DFT results

At the PBEsol level, RbNaMg2As2 (rubidium sodium magnesium arsenide) [P4mm] (remark: doubtful) shows a mean electronic relative permittivity of 7.693 and a long-wavelength refractive index (mean over directions) of 2.774. At the PBEsol level, CsRbSr2P2 (cesium rubidium strontium phosphide) [P4mm] (on the lattice of CsRbSr2As2) (remark: doubtful) shows a mean electronic relative permittivity of 6.014 and a long-wavelength refractive index (mean over directions) of 2.452. At the HLE16 level, Mg2Si2P3Bi [C2] shows a mean electronic relative permittivity of 8.602 and a long-wavelength refractive index (mean over directions) of 2.933. According to r2SCAN+D3(BJ), KZrO3 (potassium zirconium oxide) [C2/m] has a mean electronic relative permittivity of 3.650 and a long-wavelength refractive index (mean over directions) of 1.911.